Calculated properties

We ran r2SCAN on CuAuF6 in R-3, no. 148 and found that its mean phonon frequency (Cu) is 260 cm-1, its mean phonon frequency (Au) is 155 cm-1 and its mean phonon frequency (F) is 278 cm-1.

When Zr3Pd4Bi2Sb2 in I-42m, no. 121 is calculated with r2SCAN, the mean phonon frequency (Zr) is 166 cm-1, the mean phonon frequency (Pd) is 141 cm-1, the mean phonon frequency (Bi) is 102 cm-1 and the mean phonon frequency (Sb) is 128 cm-1.

When Sr2EuCu2GaO7 in Ima2 is calculated with r2SCAN, the mean phonon frequency (Sr) is 134 cm-1, the mean phonon frequency (Eu) is 135 cm-1, the mean phonon frequency (Cu) is 221 cm-1, the mean phonon frequency (Ga) is 246 cm-1 and the mean phonon frequency (O) is 380 cm-1.

When CuSb3(PO4)6 in R3, no. 146 is calculated with r2SCAN, the mean phonon frequency (Cu) is 256 cm-1, the mean phonon frequency (Sb) is 247 cm-1, the mean phonon frequency (P) is 644 cm-1 and the mean phonon frequency (O) is 521 cm-1.

When Bi2ScInO6 in R3, no. 146 is calculated with r2SCAN, the mean phonon frequency (Bi) is 99 cm-1, the mean phonon frequency (Sc) is 283 cm-1, the mean phonon frequency (In) is 177 cm-1 and the mean phonon frequency (O) is 374 cm-1.

When MgHg2Te3 in Cmc2_1, no. 36 is calculated with r2SCAN+rVV10, the mean phonon frequency (Mg) is 227 cm-1, the mean phonon frequency (Hg) is 58 cm-1 and the mean phonon frequency (Te) is 104 cm-1.

When AlSiCN in P3m1 is calculated with r2SCAN, the mean phonon frequency (Al) is 420 cm-1, the mean phonon frequency (Si) is 480 cm-1, the mean phonon frequency (C) is 723 cm-1 and the mean phonon frequency (N) is 637 cm-1.

When η-Nb4Ni2C is calculated with r2SCAN, the mean phonon frequency (Nb) is 182 cm-1, the mean phonon frequency (Ni) is 183 cm-1 and the mean phonon frequency (C) is 605 cm-1.